Crystal; Symmetry; Method; Result
Ba2Mg3InGe4; P-4m2; DFT (r2SCAN); "R(450 nm) 56 %; R(550 nm) 46 %; R(633 nm) 44 %; R(650 nm) 43 %"
Nb4C2PS; P-6m2; DFT (r2SCAN); "abs. cross section per particle volume (small sphere in water, 400–700 nm) 18 μm²/μm³; abs. cross section per particle volume (small sphere in water, 700–1350 nm) 4.5 μm²/μm³"